Computed values

- Ba₂Pt₆GeAs(11-20) surface [#166], 6.7 Å slab: DFT-PBEsol γ_surf 0.94 J/m²
- niobium metal(10-10) surface [#194], 4.7 Å slab: DFT-HSE06 (remark: doubtful: it includes the strain energy of another functional's geometry) γ_surf 2.31 J/m²; vs experiment: Nb (Im-3m): mean surface energy 2.1 J/m² (high temperature, printed temperature unit doubtful)
- CeOsSi₃ (cerium osmium silicide) [#107], (100) face, 12.5 Å slab: DFT-r2SCAN γ_surf 1.58 J/m²
- L10 CoNi(110) surface, 6.9 Å slab: TM (remark: doubtful: it includes the strain energy of another functional's geometry) γ_surf 3.05 J/m²
- ZrTiN [C2/m], (010) surface, 9.5 Å film: DFT-PBEsol γ_surf 2.44 J/m²
- ZrInSeS [R3m], (11-20) surface, 7.2 Å film: DFT (LDA) (remark: doubtful: it includes the strain energy of another functional's geometry) γ_surf 0.77 J/m²
- InGaTe₃ (indium gallium telluride) [#14], (001) face, 11.0 Å slab: HSEsol+SOC (remark: doubtful: it includes the strain energy of another functional's geometry) γ_surf 0.30 J/m²
- La-Sc-Ga compound LaScGa₂ [#225], (110) face, 7.5 Å slab: DFT-HSE06 (remark: doubtful: it includes the strain energy of another functional's geometry) γ_surf 1.07 J/m²
- Ba4AgIn [P4/mmm], (101) surface, 7.9 Å film: PET-OMat-S (machine-learned potential) γ_surf 0.20 J/m²
- Pt-Ni compound PtNi₅ [#123], (110) face, 10.9 Å slab: DFT-PBEsol γ_surf 2.39 J/m²
- Co-Pt compound Co₂Pt [#141], (001) face, 11.0 Å slab: N12 (remark: doubtful: it includes the strain energy of another functional's geometry) γ_surf 2.17 J/m²
- Ir-Rh-Co compound Ir₃RhCo₄ [#160], (11-20) face, 5.3 Å slab: PET-OMat-S (machine-learned potential) γ_surf 2.47 J/m²
- Zr₃Ti₃Ge₂Si(10-10) surface [#189], 12.1 Å slab: HISS (remark: doubtful: it includes the strain energy of another functional's geometry) γ_surf 2.40 J/m²
- SrPbSe₂ (strontium lead selenide) [#123], (110) face, 15.4 Å slab: PET-MAD-S 1.6 (machine-learned potential) γ_surf 0.34 J/m²
- BaMn2Bi2 [I4/mmm], (101) surface, 12.9 Å film: DFT-HSE06 (remark: not the ground state; doubtful: it includes the strain energy of another functional's geometry) γ_surf 1.06 J/m²
- Fe₂Zr₃Si₄ (iron zirconium silicide) [#12], (010) face, 5.8 Å slab: HISS (remark: doubtful: it includes the strain energy of another functional's geometry) γ_surf 1.23 J/m²